At the r2SCAN meta-GGA level, a (100) slab of tetragonal CrNb2TaN2 [P4/nmm, tetragonal] (6.1 Å thick layer) shows a vacuum work function of 3.72 eV.
According to r2SCAN meta-GGA, a (110) slab of tetragonal ZnAu2Mg3 [P4/mmm, tetragonal] (11.7 Å thick layer) has a vacuum work function of 4.06 eV.
According to DFT (PBEsol), the neutral point defect V(Pd) in a sheet of Pd2Se3 (20 atoms/cell) has a vacuum work function of 5.09 eV.
According to DFT (PBEsol), a (001)-cut slab of Au2Ba3Ge4 (ca. 9 Å thick, in the ordered crystal's own setting) has a vacuum work function of 3.28 eV.
According to DFT (PBEsol), a (010) slab of orthorhombic OsMgO4 [Cmmm, orthorhombic] (16.2 Å thick layer) has a vacuum work function of 5.65 eV.
According to DFT (PBEsol), a (001) slab of orthorhombic RhIrTi2 [Cmcm, orthorhombic] (8.5 Å thick layer) has a vacuum work function of 4.50 eV.
At the N12 level, the (100) surface of YPtAg2 [I4/mmm] (6.0 Å film) shows a vacuum work function of 3.74 eV.
According to MVS, the (100) surface of TaNiSi [Pnma] (12.3 Å film) has a vacuum work function of 4.98 eV.
At the r2SCAN meta-GGA level, the (11-20) surface of Fe7Co [P-6m2] (4.9 Å film) (remark: doubtful) shows a vacuum work function of 4.55 eV.
At the HSEsol level, a (001) slab of orthorhombic MgCaBa3 [Cmcm, orthorhombic] (6.2 Å thick layer) shows a vacuum work function of 2.44 eV.
At the DFT (PBEsol) level, a (100) slab of tetragonal Zn2Rh2Y [P4/mbm, tetragonal] (18.0 Å thick layer) shows a vacuum work function of 4.45 eV.
According to r2SCAN meta-GGA, a (100)-cut slab of Ni2BaSi (slab thickness of about 10 Å) has a vacuum work function of 2.62 eV.
According to r2SCAN meta-GGA, the (11-20) surface of Ta2CN [P3m1] (9.7 Å film) has a vacuum work function of 3.86 eV.
At the HSEsol level, a (10-11) film of Ti4Mo3 (about 11 Å thick ({433} on the underlying cubic axes), with Nb for the outermost Ti) shows a vacuum work function of 3.35 eV.
At the DFT-LDA level, a (110) slab of tetragonal In2SbSe [P4/mmm, tetragonal] (5.9 Å thick layer) (remark: doubtful) shows a vacuum work function of 4.98 eV.
According to DFT (PBEsol), a (110) slab of tetragonal In4IrSc5 [P4/mmm, tetragonal] (6.7 Å thick layer) has a vacuum work function of 3.90 eV.